Computed values

With r2SCAN, we obtain for Ca6LaZn2 (C2/m) a mean Bader charge on calcium atoms of 0.78 e, a mean Bader charge on lanthanum atoms of 0.38 e and a mean Bader charge on zinc atoms of -2.54 e. With r2SCAN, we obtain for FeIr2 (P-3m1) an ε_2^inter(0.5 eV) of 131, an ε_2^inter(0.75 eV) of 81, an ε_2^inter(1 eV) of 76, an ε_2^inter(1.25 eV) of 55, an ε_2^inter(1.5 eV) of 46 and an ε_2^inter(2 eV) of 27. Calculations on AgAu4Zn3 (I4/mmm) with r2SCAN yield a bare intraband plasma frequency ħω_p of 7.96 eV, a smallest principal Drude plasma energy ħω_p of 6.86 eV, a Q_LSP (−ε′/ε″) at 633 nm of 1.8, a solar-weighted absorptance of an optically thick sample of 17 %, a VLT (10 nm film) of 34 % and a hyperbolic bandwidth of 0.00 eV. Calculations on Cs3I5Li2 (Imm2) with r2SCAN+rVV10 yield a mean Bader charge on cesium atoms of 0.82 e, a mean Bader charge on lithium atoms of 0.89 e and a mean Bader charge on iodine atoms of -0.85 e.